formula; symmetry; system; functional; remark; electronic DOS in a window of about ±0.2 eV centered on the Fermi energy [states/eV per atom]
VRuGa; I4mm; (100) slab, 10.5 Å slab; GGA-PBEsol; -; 0.721
SrYAu2Zn2; P-3m1; (11-20) slab, 9.1 Å slab; HSE; doubtful; 0.614
Ru2Si; C2/m; (100) slab, 19.4 Å slab; HSE; -; 0.473
TaPd2; Immm; (100) slab, 7.1 Å slab; HISS+SOC; -; 0.571
Ti4MoIr3; I4/mmm; (100) slab, 10.9 Å slab; MGGAC; -; 0.531
TaWMo; Fmm2; (100) slab, 4.8 Å slab; GGA-PBEsol; -; 1.399
TaIr5; Cmmm; (010) slab, 5.8 Å slab; vdW-DF-cx; -; 0.948
YGaGe; P3m1; (11-20) surface, 10.3 Å film; DFT-LDA; doubtful: the cell's symmetry or starting geometry may have kept it from a lower structure; 0.408
Sc3RhCu2; -; (10-10) surface slab, roughly 8 Å in thickness, a {211} face of the cubic parent, outermost copper substituted with nickel; r²SCAN; -; 0.787
RhPd5; Cmmm; (010) slab, 11.6 Å slab; HISS; -; 0.779
RuPt4Pd3; I4/mmm; -; r²SCAN; -; 1.477
V2Ru; P-3m1; (11-20) slab, 8.4 Å slab; r2SCAN+D3(BJ)-ATM+SOC; -; 0.927